Crystal, Symmetry, System, Theory, Result
double perovskite NaLa₂TaO₆, -, -, HSE12s+SOC, volume 13.8 Å³/atom
CsRbSbF₅, "Amm2, #38", (100)-plane biaxial strain: -1.6%, DFT-r2SCAN, longest distance from Rb to its first shell of neighbours 3.535 Å; strain normal to the (100) plane 1.388 %